Task: estimate the r2SCAN+rVV10 result for SrTeO4 in Pbcn, No. 60.
Answer: density ρ 5.07 g/cm3, energy relative to the most stable decomposition products -90 meV/atom and E_coh per atom 4.66 eV per atom

Q: What does DFT-r2SCAN give for In5Se5Br in Pmn2_1, No. 31?
A: The density ρ is 5.75 g/cm3, the energy relative to the most stable decomposition products is 25 meV/atom and the E_coh per atom is 3.06 eV per atom.

Q: What does DFT-r2SCAN give for Mg16Al12Sn in I-43m, No. 217?
A: The density ρ is 2.40 g/cm3, the energy relative to the most stable decomposition products is 49 meV/atom, the E_coh per atom is 2.54 eV per atom and the DOS at E_F is 0.41 per eV per atom.

Task: estimate the DFT-r2SCAN result for AuAsO4 in C2/c.
Answer: density ρ 6.06 g/cm3, energy relative to the most stable decomposition products -45 meV/atom and E_coh per atom 3.75 eV per atom

Task: estimate the r2SCAN+U result for LiMo2O4 in Imma, No. 74.
Answer: density ρ 5.24 g/cm3 and energy relative to the most stable decomposition products 33 meV/atom

Task: estimate the DFT-r2SCAN result for ThAgSn2 in I4/mmm.
Answer: density ρ 9.41 g/cm3, energy relative to the most stable decomposition products 3 meV/atom, E_coh per atom 4.27 eV per atom and DOS at E_F 0.49 per eV per atom

Task: estimate the r2SCAN+U result for V2P3O10 in P2_1/m, No. 11.
Answer: density ρ 3.37 g/cm3 and energy relative to the most stable decomposition products 17 meV/atom

Q: What does DFT-r2SCAN give for Sc2ReSi2 in P4/mbm?
A: The density ρ is 6.68 g/cm3, the energy relative to the most stable decomposition products is 6 meV/atom, the E_coh per atom is 5.75 eV per atom and the DOS at E_F is 0.39 per eV per atom.

Q: What does r2SCAN+rVV10 give for Zn3BeTe4 in P-43m?
A: The density ρ is 5.56 g/cm3, the energy relative to the most stable decomposition products is 11 meV/atom and the E_coh per atom is 2.86 eV per atom.

Task: estimate the DFT-r2SCAN result for Ho2Al3Si2 in C2/m, No. 12.
Answer: density ρ 5.93 g/cm3, energy relative to the most stable decomposition products -7 meV/atom and DOS at E_F 0.27 per eV per atom

Q: What does DFT-r2SCAN give for AcIn5 in P6/mmm, No. 191?
A: The density ρ is 7.97 g/cm3, the energy relative to the most stable decomposition products is 24 meV/atom, the E_coh per atom is 2.96 eV per atom and the DOS at E_F is 0.34 per eV per atom.

Task: estimate the DFT-r2SCAN result for Co7NiSi16 in Fm-3m, No. 225.
Answer: density ρ 5.08 g/cm3, energy relative to the most stable decomposition products -1 meV/atom, E_coh per atom 5.10 eV per atom and DOS at E_F 0.31 per eV per atom

Task: estimate the DFT-r2SCAN result for ZnAlON in Pmc21.
Answer: density ρ 4.58 g/cm3, energy relative to the most stable decomposition products 59 meV/atom and E_coh per atom 4.81 eV per atom

Q: What does r2SCAN+rVV10 give for Nb2O2(Se2O5)(SeO3)2 in P1, No. 1?
A: The density ρ is 4.42 g/cm3, the energy relative to the most stable decomposition products is -14 meV/atom and the E_coh per atom is 4.80 eV per atom.

Task: estimate the r2SCAN+U result for CaCr(PO4)2 in C2/m, No. 12.
Answer: density ρ 3.34 g/cm3 and energy relative to the most stable decomposition products 13 meV/atom

Q: What does DFT-r2SCAN give for WAl12 in Im-3?
A: The density ρ is 3.93 g/cm3, the energy relative to the most stable decomposition products is 17 meV/atom, the E_coh per atom is 3.99 eV per atom and the DOS at E_F is 0.27 per eV per atom.
In experiments on it, the density is 3.88 g/cm³ (cubic).

Q: What does DFT-r2SCAN give for Ti4SiN2 in Cmcm?
A: The density ρ is 4.86 g/cm3, the energy relative to the most stable decomposition products is 49 meV/atom, the E_coh per atom is 6.14 eV per atom and the DOS at E_F is 0.51 per eV per atom.

Q: What does DFT-r2SCAN give for SrTc4As2 in Cmmm?
A: The density ρ is 8.20 g/cm3, the energy relative to the most stable decomposition products is -14 meV/atom and the DOS at E_F is 0.54 per eV per atom.

Q: What does r2SCAN+rVV10 give for BiScTe3 in R3m, No. 160?
A: The density ρ is 6.55 g/cm3, the energy relative to the most stable decomposition products is 23 meV/atom and the E_coh per atom is 3.69 eV per atom.

Q: What does DFT-r2SCAN give for Y2Zn3 in Cmcm, No. 63?
A: The density ρ is 5.80 g/cm3, the energy relative to the most stable decomposition products is 25 meV/atom, the E_coh per atom is 2.93 eV per atom and the DOS at E_F is 0.68 per eV per atom.

Task: estimate the DFT-r2SCAN result for In3Se2S2 in R-3m, No. 166.
Answer: density ρ 5.48 g/cm3, energy relative to the most stable decomposition products 64 meV/atom, E_coh per atom 3.25 eV per atom and DOS at E_F 0.14 per eV per atom

Q: What does DFT-r2SCAN give for Mn2Co3Si in P-3m1, No. 164?
A: The density ρ is 7.87 g/cm3, the energy relative to the most stable decomposition products is 24 meV/atom, the E_coh per atom is 4.58 eV per atom and the DOS at E_F is 0.24 per eV per atom.

Q: What does DFT-r2SCAN give for Ba6NpO8 in Fm-3m, No. 225?
A: The density ρ is 6.08 g/cm3, the energy relative to the most stable decomposition products is 26 meV/atom and the E_coh per atom is 5.58 eV per atom.

Task: estimate the DFT-r2SCAN result for LaNi2Ge2 in C2/c, No. 15.
Answer: density ρ 7.51 g/cm3, energy relative to the most stable decomposition products 26 meV/atom, E_coh per atom 4.87 eV per atom and DOS at E_F 0.70 per eV per atom

Q: What does r2SCAN+rVV10 give for B1 CaPo?
A: The density ρ is 6.02 g/cm3, the energy relative to the most stable decomposition products is -429 meV/atom and the E_coh per atom is 3.96 eV per atom.
In the lab, CaPo (Fm-3m) shows a density of 6.04 g/cm³ (halite type).

Task: estimate the r2SCAN+rVV10 result for AsSe2 in P2_1, No. 4.
Answer: density ρ 5.03 g/cm3, energy relative to the most stable decomposition products 21 meV/atom and E_coh per atom 2.91 eV per atom

Q: What does r2SCAN+rVV10 give for La2InGe2 in P4/mbm, No. 127?
A: The density ρ is 6.83 g/cm3, the energy relative to the most stable decomposition products is -44 meV/atom, the E_coh per atom is 4.72 eV per atom and the DOS at E_F is 0.46 per eV per atom.

Q: What does DFT-r2SCAN give for CuGeON in Pmc2_1, No. 26?
A: The density ρ is 5.23 g/cm3, the energy relative to the most stable decomposition products is 102 meV/atom and the E_coh per atom is 4.48 eV per atom.

Task: estimate the DFT-r2SCAN result for melilite-type Ba2MgGe2O7.
Answer: density ρ 4.72 g/cm3, energy relative to the most stable decomposition products -17 meV/atom and E_coh per atom 5.39 eV per atom

Q: What does DFT-r2SCAN give for ErMn2Ge2 in I4/mmm?
A: The density ρ is 7.91 g/cm3, the energy relative to the most stable decomposition products is -39 meV/atom and the DOS at E_F is 0.51 per eV per atom.

Task: estimate the DFT-r2SCAN result for spinel CdFe2O4 in Fd-3m, No. 227.
Answer: density ρ 5.79 g/cm3, energy relative to the most stable decomposition products 46 meV/atom and E_coh per atom 4.63 eV per atom
Measurements on it find a density of 5.898 g/cm³ (cubic spinel, ceramic, 298 K, X-ray density).

Task: estimate the r2SCAN+rVV10 result for Cu3TaTe2S2 in Cmm2, No. 35.
Answer: density ρ 6.26 g/cm3, energy relative to the most stable decomposition products 31 meV/atom and E_coh per atom 4.48 eV per atom